Within r2SCAN+rVV10, Al6As5N (P31m) is found to have an E_mix (ref. AlN and AlAs, both P63mc) of 107.4 meV atom⁻¹.